We ran HSE on an added O atom (bonded to 1 H at 0.96 Å and 1 Si at 1.64 Å with an angle of 119°; 0.6 Å into the amorphous SiO2 from the interface) at a Si dangling bond (backed by three Si, a model of the Pb1 centre) with added OH (charge 0; 0.5 Å into the amorphous SiO2 from the interface) in a stack of Si(001) with an overlayer of SiO2 (remark: one small model of the interface) and found that its intrinsic-atomic-orbital (IAO) charge of O (ground state) is -0.83 e. When an O atom (bonded to 1 Ga at 1.88 Å, 2 Zn at 1.99 to 2.13 Å and 1 Al at 2.04 Å; 2.9 Å from the defect's centre; 2.1 Å into the amorphous InGaZn4O7 from the interface) at N on O's site with added H (charge 0; 1.7 Å into the amorphous InGaZn4O7 from the interface) in a stack of a-Al2O3/a-InGaZn4O7 stack is calculated with HSE (remark: one small model of the interface; a lower structure may be missing), the intrinsic-atomic-orbital (IAO) charge of O (ground state) is -1.03 e.